Q: What does DFT-PBEsol give for the (010) surface plane of FeAsCl (Pmn2_1, orthorhombic) (film 17.2 angstroms in thickness) (remark: doubtful)?
A: The electron affinity is 4.7 eV.

Q: What does LAK give for the (100) surface plane of potassium tetrafluorogallate (I-4m2, tetragonal) (film 11.2 angstroms in thickness)?
A: The electron affinity is 3.4 eV.